DFT results

HgMgTe2 in #160; derived from AMSET without the carriers' screening of phonons (r²SCAN's bands fitted to HSE06's, with spin-orbit coupling), and from the phonons' Boltzmann equation (r²SCAN+rVV10); ZT_max (n-type, T = 600 K, κ_ph scaled from 300 K): 0.275
Zn2InGaO5 in P63/mmc; derived from AMSET without the carriers' screening of phonons (r²SCAN's bands fitted to HSE06's, with spin-orbit coupling), and from the phonons' Boltzmann equation (r²SCAN); ZT_max (n-type, T = 600 K, κ_ph scaled from 300 K): 0.013
Al2SiTe in #122; derived from AMSET without the carriers' screening of phonons (r²SCAN's bands fitted to HSE06's, with spin-orbit coupling), and from the phonons' Boltzmann equation (r²SCAN+rVV10); ZT_max (n-type, T = 600 K, κ_ph scaled from 300 K): 0.197
Zn2MgS3 in #36; derived from AMSET without the carriers' screening of phonons (r²SCAN's bands fitted to HSE06's, with spin-orbit coupling), and from the phonons' Boltzmann equation (r²SCAN); ZT_max (n-type, T = 600 K, κ_ph scaled from 300 K): 0.0264
GeSiO4 in #152, temperature: 300; derived from AMSET without the carriers' screening of phonons (r²SCAN's bands fitted to HSE06's, with spin-orbit coupling), and from the phonons' Boltzmann equation (r²SCAN); ZT_max (n-type, T = 600 K, κ_ph scaled from 300 K): 0.0401
tetragonal SiS2 in I-42d; derived from AMSET without the carriers' screening of phonons (r²SCAN's bands fitted to HSE06's, with spin-orbit coupling), and from the phonons' Boltzmann equation (r²SCAN); ZT_max (n-type, T = 600 K, κ_ph scaled from 300 K): 0.11
brownmillerite-type In2Sr2O5; derived from AMSET without the carriers' screening of phonons (r²SCAN's bands fitted to HSE06's, with spin-orbit coupling), and from the phonons' Boltzmann equation (r²SCAN); ZT_max (n-type, T = 600 K, κ_ph scaled from 300 K): 0.066
Cd3Te2Se in #9; derived from AMSET without the carriers' screening of phonons (r²SCAN's bands fitted to HSE06's, with spin-orbit coupling), and from the phonons' Boltzmann equation (r²SCAN+rVV10); ZT_max (n-type, T = 600 K, κ_ph scaled from 300 K): 0.156
AgCd2GaS4 in Pmn21; derived from AMSET without the carriers' screening of phonons (r²SCAN's bands fitted to HSE06's, with spin-orbit coupling), and from the phonons' Boltzmann equation (r²SCAN); ZT_max (n-type, T = 600 K, κ_ph scaled from 300 K): 0.211
BeZnSi2As4 in I-4; derived from AMSET without the carriers' screening of phonons (r²SCAN's bands fitted to HSE06's, with spin-orbit coupling), and from the phonons' Boltzmann equation (r²SCAN); ZT_max (n-type, T = 600 K, κ_ph scaled from 300 K): 0.182
Ag2MgSiSe4 in I-42m; derived from AMSET without the carriers' screening of phonons (r²SCAN's bands fitted to HSE06's, with spin-orbit coupling), and from the phonons' Boltzmann equation (r²SCAN); ZT_max (n-type, T = 600 K, κ_ph scaled from 300 K): 0.466
Zn2MgSe3 in #9; derived from AMSET without the carriers' screening of phonons (r²SCAN's bands fitted to HSE06's, with spin-orbit coupling), and from the phonons' Boltzmann equation (r²SCAN+rVV10); ZT_max (n-type, T = 600 K, κ_ph scaled from 300 K): 0.0438
PbCuAsO4 in P2/c, temperature: 300; derived from AMSET without the carriers' screening of phonons (r²SCAN's bands fitted to HSE06's, with spin-orbit coupling), and from the phonons' Boltzmann equation (r²SCAN+U+rVV10); ZT_max (n-type, T = 600 K, κ_ph scaled from 300 K): 0.14